Within transition-state theory on r²SCAN+rVV10, the reaction N-H* + Ru(EtCp)2 → N-Ru(EtCp)* + EtCpH (Ru(EtCp)2 = bis(ethylcyclopentadienyl)ruthenium) at a full inhibitor layer of pinacolborane (bound by HBpin + H* → BC6H12O2* + H2; 1.7 per nm²) on amorphous Si3N4 surface with 4.3 NH2 nm⁻² and 4.3 NH nm⁻² (1.16 nm² cell, gas at 10 Pa) (remark: not checked against measurements; its edge-sharing tetrahedra may be unusually reactive; one patch of a glass that a learned potential made; the slab has a lower form; with estimated vibrations) is found to have a log10 of the rate constant of desorption of the gaseous product in s⁻¹ (250 °C) of 8.2 and a log10 of the reaction probability per collision (250 °C) of -25.0.
Within rev-vdW-DF2//r²SCAN+rVV10, tetrakis(dimethylamido)hafnium adsorbed on a full inhibitor layer of phenylphosphonic acid (bound by PhPO3H2 → PC6H6O3* + ½ H2; 2.0 per nm²) on pristine W(110) (1.48 nm² cell) (remark: not checked against measurements) is found to have a molecular adsorption energy (negative if bound) of -0.83 eV.
The reaction O-H* + GaMe3 → O-GaMe2* + CH4 (GaMe3 = trimethylgallium) at a full inhibitor layer of aniline (bound by aniline + OH* → C6H6N* + H2O; 4.2 per nm²), less one molecule per cell, on amorphous HfO2 with 6.7 OH per nm² (1.19 nm² cell, gas at 10 Pa) was studied in transition-state theory on r²SCAN+rVV10 (remark: not checked against measurements; one patch of a glass that a learned potential made; with estimated vibrations), where its log10 of the net rate per site in s⁻¹, ignoring competing reactions (150 °C) equals -0.3, its log10 of the net rate per site in s⁻¹, ignoring competing reactions (250 °C) equals -0.9 and its log10 of the net rate per site in s⁻¹, ignoring competing reactions (350 °C) equals -1.3.
The reaction Cu-[C4H11Si]* + HfCl4 → Cu-HfCl3* + [C4H11Si]Cl at a full inhibitor layer of butylsilane (bound by SiH3(nBu) → SiC4H11* + ½ H2; 6.1 per nm²) on pristine Cu(111) (1.48 nm² cell, gas at 10 Pa) was studied in transition-state theory on rev-vdW-DF2//r²SCAN+rVV10 (remark: not checked against measurements; a surface atom is drawn up, over an unknown barrier; from a constrained structure, not a true saddle; with estimated vibrations), where its log10 of the rate constant of the reaction from the adsorbed state in s⁻¹ (250 °C) equals -51.9.
Within r²SCAN+rVV10, MoCl5 adsorbed on a full inhibitor layer of iodoethane (bound by EtI → C2H5* + I*; 1.7 per nm²), less one molecule per cell, on TiN (100), bare (1.78 nm² cell) (remark: not checked against measurements; its electronic state is in doubt; the inhibitors move aside, over an unknown barrier) is found to have a molecular adsorption energy (negative if bound) of -6.21 eV.
The reaction O-[C10H23Si]* + HfCl4 → O-HfCl3* + [C10H23Si]Cl at a full inhibitor layer of (dimethylamino)dimethyl(octyl)silane (bound by SiMe2(nOct)(NMe2) + H* → SiC10H23* + C2H7N; 2.8 per nm²), less one molecule per cell, on amorphous SiO2 with 4.1 OH per nm² (1.45 nm² cell, gas at 10 Pa) was studied in transition-state theory on optB88-vdW//r²SCAN+rVV10 (remark: not checked against measurements; an unconfirmed saddle; one patch of a glass that a learned potential made; the reference layer relaxed to a lower form; the separated products may be too high; the slab has a lower form; with estimated vibrations), where its log10 of the net rate per site in s⁻¹, ignoring competing reactions (150 °C) equals -14.3, its log10 of the net rate per site in s⁻¹, ignoring competing reactions (250 °C) equals -11.6 and its log10 of the net rate per site in s⁻¹, ignoring competing reactions (350 °C) equals -9.8.
Tetrakis(dimethylamido)hafnium adsorbed on a full inhibitor layer of (dimethylamino)trimethylsilane (bound by SiMe3(NMe2) → SiC3H9* + C2H6N*; 1.1 per nm²), less one molecule per cell, on Ru(0001), with a quarter layer of O in hcp hollows (2×2) (1.76 nm² cell, gas at 10 Pa) was studied in transition-state theory on optB88-vdW//r²SCAN+rVV10 (remark: not checked against measurements; with estimated vibrations), where its log10 of the equilibrium fractional coverage by the intact molecule, ignoring reactions (250 °C) equals 0.0.
Triisobutylaluminium adsorbed on a full inhibitor layer of aniline (bound by aniline → C6H6N* + ½ H2; 2.6 per nm²), less one molecule per cell, on pristine Mo(110) (1.54 nm² cell) was studied in transition-state theory on optB88-vdW//r²SCAN+rVV10 (remark: not checked against measurements; with estimated vibrations), where its Arrhenius activation energy of molecular desorption (250 °C) equals 1.75 eV, its log10 of the rate constant of molecular desorption in s⁻¹ (150 °C) equals -1.4, its log10 of the rate constant of molecular desorption in s⁻¹ (250 °C) equals 2.6 and its log10 of the rate constant of molecular desorption in s⁻¹ (350 °C) equals 5.3.
Within transition-state theory on HSE06-D3(BJ)//r²SCAN+rVV10, the reaction MoO2Cl2 → MoO2Cl* + Cl* at a full inhibitor layer of acetylacetone (enol) (bound by Hacac + OH* → C5H7O2* + H2O; 2.8 per nm²) on wurtzite-type CoO(0001) surface with a bridging OH coverage of 5.7 nm⁻² (model of the native oxide of Co) (1.40 nm² cell, gas at 10 Pa) (remark: not checked against measurements; a lower path may exist; from a constrained structure, not a true saddle; its electronic state is in doubt; the top may be a constrained point on the way into the layer; with estimated vibrations) is found to have a log10 of the rate constant of the reaction from the adsorbed state in s⁻¹ (400 °C) of -4.8.
Within optB88-vdW//r²SCAN+rVV10, acetylacetone (enol) adsorbed on clean c-TaN(100), distorted (1.54 nm² cell) (remark: not checked against measurements; a structure isn't fully relaxed; its electronic state is in doubt; the ideal slab's distortion is peculiar to this cell) is found to have a molecular adsorption energy (negative if bound) of -3.16 eV.